Simulation summary

GGA-PBEsol predicts that ordered Sn$_{0.25}$Ge$_{0.25}$Si$_{0.5}$O$_2$ (space group Pm, monoclinic) (remark: without LO-TO splitting) has a highest-frequency Γ mode without LO–TO splitting of 875 cm⁻¹.
PET-MAD-S 1.6 (machine-learned potential) predicts that Zn$_3$LaPAs$_2$ (space group P$\bar{6}$m2, hexagonal) (remark: without LO-TO splitting) has a highest-frequency Γ mode without LO–TO splitting of 367 cm⁻¹.